{"compound": "NbW", "space_group": "P4/nmm", "method": "LDA", "remark": "doubtful: it includes the strain energy of another functional's geometry", "energy relative to the ordered Fd-3m structure [meV/atom]": 22.33}